SnSe2, sheet, +2.4% uniaxial strain in its plane, at right angles to a shortest lattice vector, other dimensions held / PET-OMat-S (machine-learned potential) (remark: without LO-TO splitting) / top zone-centre optical mode 245 cm^-1
alpha′-Ag<sub>3</sub>In / MACE-MPA-0 (machine-learned potential) (remark: without LO-TO splitting) / top zone-centre optical mode 132 cm^-1